| Crystal | Symmetry | System | Theory | Density of states within about 0.4 eV of the Fermi energy [states/eV per atom] |
|---|---|---|---|---|
| SrPd3Au2 | P6/mmm | - | HSE06 | 0.334 |
| LaRh3 | #12 | iridium substituting for rhodium (site 3 of 3), substituted fraction x = 1/27 | HSE06 | 0.648 |